trigonal Ba3MgU2O9 (No. 164) by r2SCAN+U => O 2p orbital occupancy per atom 4.9, centroid of the occupied O 2p PDOS (E_VBM = 0) -2.88 eV
tetragonal YFeNiP2 (No. 119) by r2SCAN => Y 4d orbital occupancy per atom 2.3, band center ε_4d − EF of occupied Y states -3.58 eV, Fe 3d orbital occupancy per atom 7.0, band center ε_3d − EF of occupied Fe states -2.28 eV, Ni 3d orbital occupancy per atom 8.9, band center ε_3d − EF of occupied Ni states -2.75 eV
monoclinic Ba3Mg7Zn4 (No. 12) by r2SCAN => Ba 5p orbital occupancy per atom 6.0, band center ε_5p − EF of occupied Ba states -13.86 eV, Zn 3d orbital occupancy per atom 10, band center ε_3d − EF of occupied Zn states -7.25 eV
Ba3AlP3 (P21/c) by r2SCAN+rVV10 => Ba 5p orbital occupancy per atom 6.0, centroid of the occupied Ba 5p PDOS (E_VBM = 0) -12.88 eV, Al 3p orbital occupancy per atom 2.0, P 3p orbital occupancy per atom 4.7, centroid of the occupied P 3p PDOS (E_VBM = 0) -1.16 eV
NbFeSn (F-43m) by r2SCAN => Sn 5p orbital occupancy per atom 3.0, band center ε_5p − EF of occupied Sn states -3.04 eV
tetragonal La8Sn5Bi (No. 82) by r2SCAN => Sn 5p orbital occupancy per atom 3.0, band center ε_5p − EF of occupied Sn states -1.61 eV, Bi 6s orbital occupancy per atom 1.6, band center ε_6s − EF of occupied Bi states -10.93 eV, Bi 6p orbital occupancy per atom 3.6, band center ε_6p − EF of occupied Bi states -2.52 eV
orthorhombic LiCa4Ag3 (No. 25) by r2SCAN => Ag 4d orbital occupancy per atom 9.9, band center ε_4d − EF of occupied Ag states -5.08 eV
tetragonal Sc2MgZrC (No. 123) by r2SCAN => Sc 3d orbital occupancy per atom 1.8, band center ε_3d − EF of occupied Sc states -1.34 eV, Zr 4d orbital occupancy per atom 3.2, band center ε_4d − EF of occupied Zr states -1.40 eV, C 2p orbital occupancy per atom 3.5, band center ε_2p − EF of occupied C states -2.57 eV